Crystal	Space group	lab value	Functional	εs
Ho(SeO3)Cl	Pnma, No. 62	-	r2SCAN	8.3
CaIn2ZrO6	R3, No. 146	-	r2SCAN	13.8
lammerite (copper arsenate)	P2_1/c, No. 14	-	r2SCAN and HSE06	9.9
BaCaVF6	P-31c	-	r2SCAN+U and HSE06	7.9
Eu2SiO3Cl2	I4/m, No. 87	-	r2SCAN and HSE06	9.3
Pb2Mn2CrO9	P-1	-	r2SCAN+U and HSE06	24.2
BaNi4O8	R-3m	-	r2SCAN+U and HSE06	10.6
CoBO3	R-3c, No. 167	-	r2SCAN+U	8.0
Hf2ZrPt4Sb4	I-42m, No. 121	-	r2SCAN	18.2
Ba3B6O11(OH)2	Pc, No. 7	-	r2SCAN	9.0
BaSO3	Pm	-	r2SCAN	8.5
glycine sodium nitrate	Cc, No. 9	-	r2SCAN	5.8
K3P	P63/mmc	-	r2SCAN and r2SCAN+rVV10	11.8
NaLaCoWO6	P2_1, No. 4	-	r2SCAN+U and HSE06	20.2
RbNaS	P4/nmm	-	r2SCAN and r2SCAN+rVV10	7.4
copper hydrogen phosphate	R-3, No. 148	-	r2SCAN and HSE06	4.8
Sm3Si6N11	P4bm, No. 100	-	r2SCAN	13.1
langasite-type STGS	-	static permittivity 11.8 (langasite type, single crystal, along a, 298 K)	r2SCAN	13.5
thallium pentasulfide	P2_12_12_1, No. 19	-	r2SCAN and r2SCAN+rVV10	15.7
PbZnP2O7	P2_1/c, No. 14	-	r2SCAN	12.9
YCrGeO5	Pbam, No. 55	-	r2SCAN+U and HSE06	12.0
Tb3ReO7	Amm2, No. 38	-	r2SCAN and HSE06	20.2
CaLa2HfO6	P2_1/c, No. 14	-	r2SCAN	29.7
Sr2P7Br	P2_13, No. 198	-	r2SCAN	24.1